{"compound": "Be4Sb2Te3", "space_group": "I41/amd", "system": "(101) surface", "method": "r2SCAN+rVV10", "E_surf [J/m²]": 0.66}
{"compound": "Ni6SbSn", "space_group": "Pmm2", "system": "(121) surface, no spin", "method": "r²SCAN", "E_surf [J/m²]": 1.61}
{"compound": "AlB2-type B2Mg", "space_group": "P6/mmm", "system": "(10-12) surface", "method": "PBEsol", "E_surf [J/m²]": 2.15}
{"compound": "GeSiTi6", "space_group": "P-4", "system": "(100) surface", "method": "r²SCAN", "E_surf [J/m²]": 1.90}
{"compound": "cubic perovskite SrTaO3", "space_group": "Pm-3m", "system": "(210) surface", "method": "r2SCAN+rVV10", "E_surf [J/m²]": 1.37}
{"compound": "SSeTi", "space_group": "Imma", "system": "(001) surface", "method": "r²SCAN", "E_surf [J/m²]": 0.40}
{"compound": "Cu2GeSiTi2", "space_group": "P4/nmm", "system": "(001) surface", "method": "r²SCAN", "E_surf [J/m²]": 1.64}
{"compound": "AcIO", "space_group": "P4/nmm", "system": "(001) surface", "method": "r2SCAN+rVV10", "E_surf [J/m²]": 0.14}